GdSeF (space group P4/nmm) / r2SCAN / site-averaged Gd spin moment (incl. induced contributions) 7 Bohr magnetons
MgRh2In2 (space group P4/mbm) / r2SCAN / ρλ along the worst axis 16.6 ×10⁻¹⁶ Ω m²
BaMg2Ga4Al (space group R-3m) / r2SCAN / real part ε1 of the complex permittivity for 633 nm light -14 / ε2 at 633 nm 24
Cs2VF6 (space group Immm) / r2SCAN+U shifted to the HSE06 gap / optical absorption edge at 1 μm⁻¹ (direct transitions only) 6.27 eV / computed onset energy in excess of the band gap Eg 2.95 eV / optical absorption edge at 10 μm⁻¹ (direct transitions only) 6.52 eV / optical absorption coefficient for vertical transitions at a wavelength of 589 nm 0.00 per μm / ideal solar conversion efficiency of a 0.5 micron thick PV cell without phonon-assisted absorption 0.2 %